When a substitutional Si impurity at the vanadium site (12-fold site) in tetragonal Se4V5 (space group I4/m) (6.67% Si-doped) is calculated with PBEsol, the DOS near EF (about ±0.4 eV) is 0.850 states/eV per atom. We ran r2SCAN+rVV10 on orthorhombic Ge2MgO5 (space group Pbam) (remark: doubtful: it includes the strain energy of another functional's geometry) and found that its formation energy per atom is -2.18 eV/atom. When a sheet of PVS4 (space group C2/m) (2 layers) is calculated with HSE12s (remark: doubtful), the ionisation energy is 6.57 eV. We ran r2SCAN on a substitutional Fe impurity at the Ti site in cubic SnTi3 (space group Pm-3m) (sublattice concentration 1/24) and found that its substitutional energy is -0.10 eV. When the rhombohedral H6NiSr(11-20) surface (space group R-3m) (t_film = 7.0 Å) is calculated with HSEsol+SOC, the computed band gap is 2.80 eV. We ran r2SCAN on a neutral Sc-on-Ti antisite in ScTiN (space group Pnma) (24-atom cell, from the pure elements) and found that its formation energy is 0.07 eV. We ran PBE0 on monoclinic Ca4GeSnTe6 (space group C2/m) (remark: doubtful: the cell and its end members may not have kept one structure) and found that its ΔH_mix relative to Ca2SnTe3 (Immm) and Ca2GeTe3 (Immm) is 0.597 meV atom⁻¹. We ran PBEsol on a substitutional Zr impurity at the Sc site in rock-salt ScSe (space group Fm-3m) (sublattice concentration 1/16) and found that its DOS near EF (about ±0.4 eV) is 0.624 states/eV per atom.